Calculated properties

hexagonal ferrous telluride by CHGNet 0.3.0 (machine-learned potential) -> lowest optical phonon frequency at Γ (imaginary shown as negative) -89.89 cm⁻¹
SnGe3Si6 (R3m), +2.4% isotropic strain within the (0001) plane by DFT (LDA) -> computed E_gap 0.00 eV